First-principles data

Crystal & Space group & Functional & Calculated bandgap of the photodiode absorber [eV] \\
\hline
AlLaSr2Ge2O9 & Cmcm & HSE06, with r2SCAN's spin-orbit correction & 5.08 \\